Computed values

Nb₆CN₅ (P-3m1); PET-OMat-S (machine-learned potential); stiffness matrix element C44: 169.3 GPa; Poisson's ratio (Hill): 0.314; polycrystalline longitudinal elastic wave velocity vl: 7.412 km/s; transverse sound velocity vt of the polycrystalline aggregate: 3.861 km/s; ΘD (elastic): 575.3 K
CuNiSb₂ (P-3m1), biaxial ε∥ = -1%, (11-20) plane; TPSS; density of states N(E) averaged over approximately EF ± 0.2 eV: 0.376 states/eV per atom; average band velocity magnitude at EF: 7.456 10⁵ m/s
Al₃As₂Sb (P3m1); SCAN+rVV10; electron band mass: 0.32 m₀
In2Al3N5 (I-4m2); DFT-r2SCAN; enthalpy of formation: -0.94 eV per atom
ordered TiSe₀.₅S₀.₅ (Imma), using the Zr₂SeS cell parameters; DFT-PBEsol; mean NN distance: 2.502 Å; average distance from the Ti site to its 10 nearest neighbors: 2.883 Å
KLi2F3 (Immm), +1.6% biaxial strain in the (010) plane; evGW0@PBEsol; calculated band gap: 11.58 eV
ordered Cd₀.₇₅Hg₀.₂₅Se₀.₅Te₀.₅ (P3m1); CAM-B3LYP; calculated band gap: 2.85 eV
RbAuF6 (R-3m); PET-MAD-S 1.6 (machine-learned potential); stiffness matrix element C44: 6.85 GPa; Poisson's ratio (Hill): 0.275; polycrystalline longitudinal elastic wave velocity vl: 2.503 km/s; transverse sound velocity vt of the polycrystalline aggregate: 1.395 km/s; ΘD (elastic): 181.9 K
WNb (Cmme); PBEsol+DMFT; max. long-lived d moment (PM state): 0.093 μB; largest instantaneous d-shell moment m_inst: 1.724 μB; quasiparticle mass enhancement 1/Z: 1.054
Ba₂CaWO₆ (barium calcium tungstate) (I4/m); DFT-r2SCAN; stiffness matrix element C33: 237.7 GPa; stiffness matrix element C44: 34.79 GPa; Poisson's ratio (Hill): 0.309; polycrystalline longitudinal elastic wave velocity vl: 5.447 km/s; transverse sound velocity vt of the polycrystalline aggregate: 2.864 km/s; ΘD (elastic): 387.4 K
CoW₂Mo (Ama2); DFT-r2SCAN; average volume per atom: 14.6 Å3/atom
wolframite-type scandium niobate, +1% strain applied along the [001] axis; DFT-PBEsol (remark: without LO-TO splitting); highest phonon wavenumber at q = 0 (without LO–TO splitting): 805 cm-1
IrTiP (F-43m); PET-OMAD-S (machine-learned potential); average volume per atom: 15.8 Å3/atom
Bi₆Ga₅In (P3m1), biaxial ε∥ = -3%, (0001) plane; DFT-r2SCAN; unit cell dimension a: 4.414 Å; cell length c: 22.65 Å; mass density: 7.461 g/cm³; mean NN distance: 2.733 Å; min. Bi–1NN distance: 2.720 Å; longest Bi–neighbour distance in the first coordination sphere: 2.899 Å
TiTaSi (I4/mmm); DFT-r2SCAN; enthalpy of formation: -0.61 eV per atom
eta-Ti₃N₂; DFT-HSE06; enthalpy of formation: -1.62 eV per atom
K₂TeI₄ (I4/mmm); DFT (LDA); calculated band gap: 1.21 eV
Co₂N (dicobalt nitride) (Pnnm), under +1.8% shear between [010] and [100]; PBEsol+DMFT; max. long-lived d moment (PM state): 0.351 μB; largest instantaneous d-shell moment m_inst: 1.576 μB; quasiparticle mass enhancement 1/Z: 1.655
Y2AgGa (P4/mmm); DFT-r2SCAN; average volume per atom: 23.3 Å3/atom
AgAuSc (I4mm), -2% strain applied along the [110] axis; DFT-r2SCAN; frequency of the lowest Γ-point optical mode (negative values denote imaginary frequencies): 106.4 cm-1
ordered SnGe₁.₅Si₀.₅N₄ (R3m); DFT-r2SCAN (remark: without LO-TO splitting); highest phonon wavenumber at q = 0 (without LO–TO splitting): 904 cm-1
HfO2 (Pca21), -2% biaxial strain in the (100) plane; SCAN+rVV10; calculated band gap: 4.97 eV; vs expt.: HfO2 (phase not stated): band gap = 6.0 eV (gate dielectric)
TaZrP (P-62m); DFT-HSE06; average volume per atom: 16.7 Å3/atom
Sc₂Te₂Se (Cc); MS1; average volume per atom: 28.9 Å3/atom
ZnSiN₂ (zinc silicon nitride) (R-3m); DFT-PBEsol; electron band mass: 0.43 m₀
ordered In₀.₅Al₀.₅P₀.₇₅As₀.₂₅ (R3m), -1% strain applied along the [0001] axis; PET-OMat-S+D3(BJ) (machine-learned potential); average volume per atom: 23.3 Å3/atom
Zr₂DyN₃ (P-3m1); optB86b-vdW+U (remark: doubtful: the cell isn't fully relaxed); net spin moment: 0.84 μ_B/atom
CsN₃ (cesium azide) (P4/mmm); DFT-PBEsol; frequency of the lowest Γ-point optical mode (negative values denote imaginary frequencies): 92.22 cm-1; average ε∞: 2.719; direction-averaged n(0): 1.649; optical anisotropy Δn (ne − no): 0.402
Mg2AlNbO6 (I4/m); DFT-HSE06; calculated band gap: 5.09 eV
Sc2NiAs (Amm2), -2% biaxial strain in the (001) plane; DFT-r2SCAN; calculated band gap: 0.00 eV
PdGe (palladium monogermanide) (P4/nmm); r2SCAN+rVV10; density of states N(E) averaged over approximately EF ± 0.2 eV: 0.220 states/eV per atom; average band velocity magnitude at EF: 8.315 10⁵ m/s
wurtzite-derived Mg2SbN3 (Cmc21), -0.8% uniaxial strain along [001]; DFT-PBEsol; calculated band gap: 1.39 eV